formula  space group  theory  formation energy [eV per atom]
Zn3Be2Te5  C2, monoclinic  DFT-HSE06  -0.6
K3SbO4  P2/c  r2SCAN+rVV10  -1.8
Pd2ZrAl  P63/mmc, hexagonal  DFT-r2SCAN  -0.8
CeFeCoGe2  I-4m2, tetragonal  DFT-r2SCAN  -0.5